DFT results

Mo3NbHf2 (space group R-3m)
functional: HSE06
density of states within about 0.4 eV of the Fermi level: 0.509 states/eV per atom